Calculated properties

## Re–Pb pair (neutral atoms, isolated), lowest electronic state found, head-on collision, by centre-of-mass energy
scalar-relativistic ωB97M-V results
remark: not checked against measurements
turning-point distance for a collision energy of 300 eV: 1.038 angstrom
turning-point distance for a collision energy of 1000 eV: 0.789 angstrom
turning-point distance for a collision energy of 3000 eV: 0.594 angstrom

## AlNi [Pm-3m], free-standing (110) slab, 1.21 nm thick,, 6 atomic layers, with 8.6 O atoms/nm² adsorbed in an ordered layer on the top face, 300 K, current along [1-10]
RPBE on rescaled r2SCAN geometries results
remark: not checked against measurements
ballistic Landauer conductance per unit width at μ − EF = -0.2 eV: 8.07 G₀/nm
ballistic Landauer conductance per unit width at μ − EF = -0.1 eV: 7.90 G₀/nm
ballistic Landauer conductance per unit width at μ − EF = +0.1 eV: 8.26 G₀/nm
ballistic Landauer conductance per unit width at μ − EF = +0.2 eV: 8.90 G₀/nm

## BaRu2P2 [I4/mmm], r2SCAN structure
r2SCAN + SOC results
ρλ along the a axis at constant λ: 20.0 ×10⁻¹⁶ Ω m²
ρλ along the c axis at constant λ: 35.6 ×10⁻¹⁶ Ω m²
resistivity scaling figure of merit ρλ (constant-λ approximation, from orientation-averaged σ): 23.4 ×10⁻¹⁶ Ω m²

## a-SiO2 with 4.1 F atoms/nm², etch step (*O)SiF3 + FNO(g) → *ONO + SiF4(g) (FNO breaking the last Si-O back bond; once the site has reacted with 1 HF), at the Si that starts bonded to F at 1.56, F at 1.57, F at 1.57 and O at 1.61 Å, whose 1.61 Å bond breaks, 1.45 nm² cell
r2SCAN+rVV10 results
remark: this method missed its lab check on barriers; a lower path may exist; one patch of a glass that a learned potential made; one site of one small amorphous model; the surface is metastable, as it has a lower form
E(TS) − E(adsorbed reactants): 0.31 eV
ΔE‡ measured from the separated reactants: 0.07 eV
ΔE‡_rev (adsorbed products → TS): 0.45 eV